Simulation summary

Crystal, Symmetry, Case, Method, Remark, top zone-centre optical mode [cm^-1]
Rb2PdF3I, "Amm2, no. 38", -, r2SCAN, without LO-TO splitting, 501
SnBi3, "Pmm2, no. 25", -, MACE-MPA-0 (machine-learned potential), doubtful: it relaxed to a cell whose proportions differ from the given one's by over 8%; without LO-TO splitting, 85
Cu3NbSe3Te, "R3m, no. 160", -, PBEsol, without LO-TO splitting, 312
In2Al2PAs3, "R3m, no. 160", -, r2SCAN, without LO-TO splitting, 423
RbClF2, "R-3m, no. 166", lattice fixed to that of KClF2, r2SCAN, without LO-TO splitting, 481
HfSn2S4Se2, "Cm, no. 8", -2.4% (001) biaxial strain, r2SCAN+D3(BJ), without LO-TO splitting, 345
Hf2InN, "P63/mmc, no. 194", +2% (11-20) biaxial strain, PET-MAD-S 1.6 (machine-learned potential), without LO-TO splitting, 527
GaPSiSe, "P3m1, no. 156", -, PET-OMat-S+D3(BJ) (machine-learned potential), without LO-TO splitting, 472